| crystal | case | functional | remark | surface stress fxx (x along the 7.13 Å cell edge, tensile > 0) [N/m] | in-plane surface stress normal to the 7.13 Å lattice vector (positive = tensile) [N/m] | absolute value of the shear surface stress τxy with x parallel to the 7.13 Å lattice vector [N/m] |
|---|---|---|---|---|---|---|
| a free-standing (101) film of 8 cation layers cut from tetragonal (P42/nmc) HfO2 | indexed on a 3.6 × 3.6 × 5.2 Å cell, with 4 × (O replaced by 2 F) on each face per 45 Å² cell | r2SCAN+rVV10 | not checked against measurements; it may have no barrier to the lower form; only metastable | -0.37 | 1.79 | 0.70 |